Calculations on the hydrogen interstitial complexed with tin at the hafnium position in monoclinic hafnia in P21/c, no. 14 (charge 0, spin 1/2, about C1 symmetry, nucleus: O with 1 H at 0.97 Å, 2 Hf at 2.14 to 2.24 Å and 1 Sn at 2.29 Å, 2.29 Å from the atom with the most spin) with r2SCAN on HSE06 geometries (remark: this charge is never the stable one) yield a ¹⁷O quadrupolar coupling constant C_Q of -6.48 MHz and an atomic spin population (Voronoi partitioning) of 0.061 electrons.
Calculations on the iron interstitial in quartz (silicon dioxide) in P3221, no. 154 (charge +1, spin 3/2, about C2 symmetry, nucleus: O with 2 Si at 1.65 Å and 1 Fe at 2.11 Å, 2.11 Å from the atom with the most spin, mean of 2 alike) with r2SCAN on HSE06 geometries yield a ¹⁷O quadrupolar coupling constant C_Q of -4.75 MHz and an atomic spin population (Voronoi partitioning) of 0.033 electrons.
Calculations on copper at the aluminum position in alpha-aluminum oxide in R-3c, no. 167 (charge +1, spin 1/2, about C1 symmetry, nucleus: O with 3 Al at 1.88 to 1.98 Å and 1 Cu at 1.99 Å, 1.99 Å from the atom with the most spin) with r2SCAN on HSE06 geometries yield a ¹⁷O quadrupolar coupling constant C_Q of -4.07 MHz and an atomic spin population (Voronoi partitioning) of 0.166 electrons.